Computed values

Task: estimate the PBEsol result for ScHfCoZn (P4mm).
Answer: density of states within about 0.4 eV of the Fermi level 0.763 states/eV per atom and spin polarisation near the Fermi level -3.71 %

Q: What does AM05 give for RuO2 (Pa-3)?
A: The density of states within about 0.4 eV of the Fermi level is 0.541 states/eV per atom.

Task: estimate the r2SCAN result for a neutral vacancy on the Bi sublattice in monoclinic Bi2RuCaO8 (P2/m, No. 10) (24-atom simulation cell).
Answer: density of states within about 0.4 eV of the Fermi level 0.325 states/eV per atom

Task: estimate the HSE06 result for a neutral Si vacancy in HfTiSi (Pnma) (24-atom cell).
Answer: density of states within about 0.4 eV of the Fermi level 0.611 states/eV per atom

Task: estimate the HSE06 result for substitutional Pt on the Pd site in trigonal Pd6S (P-31c, No. 163) (on 1 of 36 sublattice sites).
Answer: density of states within about 0.4 eV of the Fermi level 0.386 states/eV per atom

Q: What does r2SCAN give for orthorhombic Ga3Co2Sr (Cmcm, No. 63)?
A: The density of states within about 0.4 eV of the Fermi level is 0.690 states/eV per atom.

Q: What does PBEsol give for tetragonal BiPd4BaP2 (P4/mmm, No. 123)?
A: The density of states within about 0.4 eV of the Fermi level is 0.644 states/eV per atom.

Q: What does r2SCAN+D3(BJ) give for substitutional Ga on the Mo site in orthorhombic Mo2WTaSe8 (Imm2, No. 44) (on 1 of 4 sublattice sites) (remark: doubtful: the cells may differ in a second way, such as a distortion that only some of them made, so their differences needn't come from the stated change)?
A: The density of states within about 0.4 eV of the Fermi level is 0.428 states/eV per atom.

Task: estimate the MS-B86bl result for Nb substituting for Ta in Hf2TaMoSi2 (Pmc21) (1 in 4).
Answer: density of states within about 0.4 eV of the Fermi level 0.300 states/eV per atom

Q: What does LDA give for monoclinic Cu2GeTe3 (Cm, No. 8)?
A: The density of states within about 0.4 eV of the Fermi level is 0.234 states/eV per atom.

Task: estimate the r2SCAN result for monoclinic Sc5SiS5 (C2/m, No. 12).
Answer: density of states within about 0.4 eV of the Fermi level 0.215 states/eV per atom

Task: estimate the HSE06 result for Hf substituting for V (6-fold site) in V7Ni6 (R-3m) (1 in 28).
Answer: density of states within about 0.4 eV of the Fermi level 0.832 states/eV per atom